We ran PET-OMat-S (machine-learned potential) on orthorhombic arsenic(II) sulfide in Cmc21, #36 (remark: doubtful: it includes the strain energy of another functional's geometry) and found that its ΔE relative to C2/c is 242.5 meV per atom. When rhombohedral silver antimony disulfide in R-3m, #166 is calculated with PET-OMat-S (machine-learned potential), the ΔE relative to C2/c is 59.60 meV per atom. We ran DFT-LDA on BiO2 in I41/amd (remark: doubtful: it includes the strain energy of another functional's geometry) and found that its ΔE relative to C2/c is 111.8 meV per atom.